{"formula": "C1 Ge1 Ti2", "sg": "R3m, #160", "xc": "MACE-MPA-0 (machine-learned potential)", "formation enthalpy [eV/atom]": -0.82}
{"formula": "Co1 Sc4", "sg": "I4/m, #87", "xc": "MACE-MPA-0 (machine-learned potential)", "formation enthalpy [eV/atom]": -0.14}